Computed values

formula & symmetry & case & functional & result \\
\hline
ordered ScSe$_{0.5}$Te$_{0.5}$ & P6$_{3}$/mmc & - & MACE-MPA-0 (machine-learned potential) & lowest ω$_{opt}$(Γ) (< 0 if imaginary) 68.35 cm^-1 \\
RbAgO$_{2}$ & Pmmm & - & SevenNet-l3i5+D3(BJ) (machine-learned potential) & lowest ω$_{opt}$(Γ) (< 0 if imaginary) 58.11 cm^-1 \\
Na2MnSnI6 & R3 & - & r2SCAN & lowest ω$_{opt}$(Γ) (< 0 if imaginary) 39.04 cm^-1 \\
YRuIrSi$_{2}$ & I-4m2 & - & PBEsol & lowest ω$_{opt}$(Γ) (< 0 if imaginary) 135.8 cm^-1; phonon-induced electrical resistivity parallel to the basal plane at 300 K 14.80 uOhm cm; phonon resistivity ρ$_{ph}$ parallel to c at T = 300 K 6.761 uOhm cm; electron-phonon mass enhancement parameter λ 0.225; electron mean free path (EMFP) at 300 K 13.51 nm \\
ordered Mg$_{0.5}$Zn$_{0.5}$Se & P3m1 & - & PBEsol & lowest ω$_{opt}$(Γ) (< 0 if imaginary) 49.43 cm^-1; average high-frequency dielectric constant 5.978; average κ$_{L}$ at 300 K 10.77 W/(m K); κ$_{lat}$ ⊥ c at 300 K 11.33 W/(m K); c-axis lattice thermal conductivity at 300 K 9.651 W/(m K); mean phonon thermal conductivity κ$_{ph}$ at 300 K, excluding phonon-isotope scattering 11.35 W/(m K) \\
Nb$_{4}$VCrC$_{2}$N$_{4}$ & Cm & +3% biaxial strain parallel to (100) & r2SCAN & lowest ω$_{opt}$(Γ) (< 0 if imaginary) 160.7 cm^-1 \\
Hf$_{2}$TiTe$_{6}$ & C2/m & - & rVV10 & lowest ω$_{opt}$(Γ) (< 0 if imaginary) 42.79 cm^-1 \\
YHfPt$_{4}$Zn$_{2}$ & P-6m2 & - & PET-OMat-S (machine-learned potential) & lowest ω$_{opt}$(Γ) (< 0 if imaginary) 54.63 cm^-1 \\
CaHg$_{2}$Sb$_{2}$ & P-3m1 & - & PET-OMAD-S (machine-learned potential) & lowest ω$_{opt}$(Γ) (< 0 if imaginary) 30.37 cm^-1 \\
ScZn$_{4}$Al & F-43m & - & SevenNet-0 (machine-learned potential) & lowest ω$_{opt}$(Γ) (< 0 if imaginary) 60.33 cm^-1 \\
2H-NbS$_{2}$ & - & uniaxial [11-20] strain of +2% & HSE06+D3(BJ) & lowest ω$_{opt}$(Γ) (< 0 if imaginary) 44.62 cm^-1 \\
YAsTe & P4/nmm & 3 GPa & HSE06 & lowest ω$_{opt}$(Γ) (< 0 if imaginary) -128.8 cm^-1 \\
La$_{2}$Ni$_{8}$SiGe & Immm & - & r2SCAN & lowest ω$_{opt}$(Γ) (< 0 if imaginary) 73.57 cm^-1 \\
TiRuPdPt & Pmmm & - & MACE-MPA-0 (machine-learned potential) & lowest ω$_{opt}$(Γ) (< 0 if imaginary) 115.2 cm^-1 \\
beta-MoB & - & +1.6% biaxial strain in (001), no Poisson relaxation & MACE-MPA-0 (machine-learned potential) & lowest ω$_{opt}$(Γ) (< 0 if imaginary) 144.0 cm^-1 \\
HgCd$_{4}$STe$_{4}$ & R3m & +1.6% biaxial strain parallel to (0001) & Stillinger-Weber (force field) & lowest ω$_{opt}$(Γ) (< 0 if imaginary) 28.96 cm^-1 \\